gas-phase reaction Hf(CH3O)3Cp + Si(NH2)4 → Hf(CH3O)3(NH2) + Si(NH2)3(cyclo[CHCHCHCHCH]), second reactant: a molecular model of an amino group; surface modeled: silicon nitride
functional: ωB97X-D3(BJ)
Hf-C distance (reacting bond in the first reactant): 2.51 Å
Hf-C Mayer bond order (reacting bond in the first reactant): 1.56
Hirshfeld charge on the Hf in the first reactant: 0.73 e
Si-N distance (reacting bond in the second reactant): 1.72 Å
Si-N Mayer bond order (reacting bond in the second reactant): 1.18
Hirshfeld charge on the Si in the second reactant: 0.46 e

the reaction Cu(cod)* + O* → Cu* + cyclo[CH(O)CH2CH2CHCHCH2CH2CH]* on Cu(111), cod: 1,5-cyclooctadiene
functional: rev-vdW-DF2
remark: this method missed its lab check; the saddle is only one stage's, and another may be higher; the barrier may be too low, as DFT didn't follow the whole path; DFT didn't follow the whole path
activation barrier from the separately adsorbed reactants: 1.26 eV

In-Zn-O in the amorphous phase (In:Zn at. ratio 1:1), O atom (neighbours In at 2.10 Å (which has 5 O), Zn at 2.11 Å (4 O), In at 2.17 Å (6 O), In at 2.25 Å (5 O); 2.44 Å from the defect) at an O vacancy holding two H (charge +1; as two H on metals; the missing O was bonded to 2 In and 1 Zn; nearest metals Zn at 1.8 Å, In at 2.1 Å, In at 2.2 Å, In at 3.2 Å and In at 3.4 Å)
functional: r²SCAN
remark: a learned potential made the glass; the structure isn't a minimum in HSE06; this form is never the stable one in HSE06
net s spin on the atom (in its PAW sphere): 0.002 electrons
net p spin on the atom (in its PAW sphere): 0.065 electrons

SiHCl2* on Si-terminated CoSi2(111) precovered by CH2CHCH2* at 6.3 nm⁻², supercell area of 1.12 nm²
functional: rev-vdW-DF2
remark: the surface itself rearranges; an adsorbed state may be short-lived; the search may have missed a lower arrangement of the layer
longest Cl-Si bond length within the adsorbate: 2.09 Å
Si-H bond length within the adsorbate: 1.51 Å